Simulation summary

With r2SCAN, we obtain for CaPtF5 (C2/c) a magnetic moment per atom of 0.00 μ_B/atom.
Calculations on Y3Co3Ni (Cmcm) with r2SCAN yield a mean Y Bader volume of 16.7 Å^3, a mean Co Bader volume of 20.1 Å^3 and a mean Ni Bader volume of 19.1 Å^3.